| Formula | System | Theory | Remark | Arrhenius activation energy of the gaseous product's desorption step, 250 °C [eV] | log10 of the desorption rate constant of the gaseous product in s⁻¹ at 250 °C |
|---|---|---|---|---|---|
| methylated amorphous SiO2 (a model of SiOCH), with 2.8 Si-CH3 and 1.4 OH per nm², carrying the product of O-H* + RuCp2 → O-Ru(C5H5)* + CpH | reaction Ru(C5H5)* + H2 → RuH* + CpH, 1.45 nm² cell, gas at 10 Pa | transition-state theory on HSE06-D3(BJ)//r2SCAN+rVV10 | not checked against measurements; one patch of a glass that a learned potential made; the slab may have a lower form; with estimated vibrations | 2.73 | -7.7 |
| a-Si<sub>3</sub>N<sub>4</sub> with 4.3 NH<sub>2</sub>/nm² and 4.3 NH/nm² | reaction N-H* + SiH4 → N-SiH3* + H2, 1.16 nm² surface unit cell, gas-phase pressure of 10 Pa | transition-state theory on HSE06-D3(BJ)//r2SCAN+rVV10 | not checked against measurements; its edge-sharing tetrahedra may be unusually reactive; one patch of a glass that a learned potential made; the slab has a lower form | 0.02 | 12.4 |